First-principles data

compound & space group & measured & theory & calculated band gap [eV] \\
\hline
TaNb2O8 & C2/m & - & r2SCAN meta-GGA & 2.72 \\
BaPF & P2₁/m & - & HSE06 hybrid DFT & 0.73 \\
bismuth oxide & C2/c & Bi2O3 (phase not stated): band gap = 2.8 eV (300 K, direct) & DD-r2SCANH with spin-orbit coupling & 3.29 \\
Ni₂La₅As & I4/mcm & - & r2SCAN meta-GGA & 0.00 \\
ZnY₂GeO₆ & C2 & - & r2SCAN meta-GGA & 3.20 \\
Tl₆Se₂S & P31m & - & HSE06+D3 & 1.05 \\
calcium cyanamide & R3̄m & - & GW (G0W0@r2SCAN) & 5.93 \\
BiInTe3 & P21/m & - & r2SCAN+rVV10 & 0.44 \\